DFT results

With HSE06@PBE, we obtain for the (1 0 0) surface of HgMg2SeTe2 (space group Imm2) (t_film = 4.5 Å) a CBM depth below vacuum of 3.38 eV.
Calculations on the (1 1 0) surface of HfZrO4 (space group I41/a) (t_film = 3.5 Å) with PBE yield a CBM depth below vacuum of 2.66 eV.
With r2SCAN+D3(BJ)-ATM, we obtain for the (110) surface of ScAlN2 (space group P4/mmm) (15.0 Å film) a CBM depth below vacuum of 2.21 eV.
With HSE06@PBE, we obtain for a nanosheet of In5GaSe4S2 (space group Cm) (2-layer stack) (remark: doubtful) a CBM depth below vacuum of 4.29 eV.
With PBE, we obtain for the (1 0 0) surface of TeO3 (space group Pnma) (t_film = 7.9 Å) a CBM depth below vacuum of 8.22 eV.
Calculations on a nanosheet of SnGeSe2 (space group Pmc21) (1 layer thick) with rev-vdW-DF2 (remark: doubtful) yield a CBM depth below vacuum of 3.87 eV.
Calculations on a slab cut parallel to the (110) plane of HgTe (t ≈ 7 Å, outermost Te atoms replaced with S) with LDA yield a CBM depth below vacuum of 5.50 eV.
Calculations on a nanosheet of InGaS2 (space group R3m) (2-layer stack) with PBE+D3(BJ) (remark: doubtful) yield a CBM depth below vacuum of 4.29 eV.
Calculations on the (010) surface of In3Al2GaP3As3 (space group Cm) (12.3 Å film) with MS2 yield a CBM depth below vacuum of 4.07 eV.
With LDA, we obtain for the (0001) surface of alpha-quartz SiO2 (t_film = 5.5 Å) a CBM depth below vacuum of 4.64 eV. As measured, SiO2 (amorphous) has an electron affinity of 0.9 eV (300 K, approximate).
Calculations on a sheet of Bi2Sb2SeS3Te2 with r²SCAN (remark: doubtful) yield a CBM depth below vacuum of 4.76 eV.
Calculations on the (1 1 1) surface of cubic Rb2SnBr6 (t_film = 19.1 Å) with HSE06 yield a CBM depth below vacuum of 4.79 eV.
Calculations on the (11-20) surface of In5P4Sb (space group R3m) (t_film = 8.5 Å) with PBEsol yield a CBM depth below vacuum of 3.94 eV.
With r²SCAN, we obtain for the (11-20) surface of GeSiCSn (space group R3m) (7.5 Å film) a CBM depth below vacuum of 4.38 eV.
Calculations on a nanosheet of WMoS2Se2 (space group Pm) (2-layer stack) with r2SCAN+D3(BJ) yield a CBM depth below vacuum of 4.08 eV.
Calculations on the (110) surface of rock-salt TlBr (space group Fm-3m) (4.6 Å film) with PBEsol yield a CBM depth below vacuum of 2.33 eV.
With LDA, we obtain for the (1 1 0) surface of Sc3InAlN5 (space group I4mm) (t_film = 8.8 Å) a CBM depth below vacuum of 3.19 eV.
Calculations on the (11-20) surface of CuPt-ordered InGaAs2 (t_film = 4.2 Å) with LDA yield a CBM depth below vacuum of 3.69 eV.
With LDA, we obtain for the (010) surface of monoclinic KO3Cl (space group P21/m) (5.6 Å film) a CBM depth below vacuum of 1.70 eV.
With optB88-vdW, we obtain for the (1 1 0) surface of zinc-blende GaAs (space group F-43m) (t_film = 4.1 Å) a CBM depth below vacuum of 3.95 eV. When it is measured, the electron affinity is 4.07 eV (single crystal, (110) face, photoelectric threshold minus gap).
With PW91, we obtain for a sheet of Mo3Te2Se4 a CBM depth below vacuum of 3.72 eV.
Calculations on the (0 1 0) surface of Cd2SSe (space group Pmc21) (t_film = 14.6 Å) with PBEsol+D3(BJ) yield a CBM depth below vacuum of 4.46 eV.
Calculations on a nanosheet of Ga4TeSeS2 (space group Cm) (1 layer thick) with PBEsol+D3(BJ) (remark: doubtful) yield a CBM depth below vacuum of 4.08 eV.
With HSE06@PBE, we obtain for the (0 1 0) surface of BaSeO3 (space group P21/m) (t_film = 11.3 Å) a CBM depth below vacuum of 2.21 eV.